Simulation summary

DFT (PBE) run on BaSnTi2O6 [P4/mmm] (remark: doubtful: it includes the strain energy of another functional's geometry) finished: formation energy per atom = -2.62 eV per atom
MS2 run on BVO4 [I-4], pressurized to 6 GPa finished: directional harmonic mean hole mass ⟨1/mh*⟩⁻¹ = 2.631 m_e
rev-vdW-DF2 run on ZnSnCd2O4 [I4mm], with the lattice vectors of ZnSnGe2O4 finished: density of states N(E) averaged over approximately EF ± 0.2 eV = 0.211 states/eV per atom
DFT (PBE) run on Cu2GePAs [P4mm] finished: density of states N(E) averaged over approximately EF ± 0.2 eV = 0.354 states/eV per atom
DFT (PBE) run on TiMoN [I41md], +2.4% strain applied along the [100] axis finished: density of states N(E) averaged over approximately EF ± 0.2 eV = 0.787 states/eV per atom, energy relative to the unstrained structure = 6.628 meV atom⁻¹, uniaxial stress (tension positive) = 7.276 GPa
DFT (PBE) run on Au4InGa [C2], with the lattice vectors of Au4InSn (remark: doubtful: this method may have relaxed the cell to another structure than the given one) finished: density of states N(E) averaged over approximately EF ± 0.2 eV = 0.375 states/eV per atom
DFT (PBEsol) run on HfZr3O8 [P-4m2], +1% strain applied along the [110] axis finished: mean transverse normal strain = -0.193 %
PET-MAD-S 1.6 (machine-learned potential) run on HfNbN2 [Cm], +2% biaxial strain in the (001) plane finished: energy relative to the unstrained structure = 13.46 meV atom⁻¹, mean biaxial stress (tension positive) = 9.108 GPa